1. tetragonal calcium yttrium hydride CaYH₄(100) (No. 123): r2SCAN meta-GGA surface energy 0.8 J/m²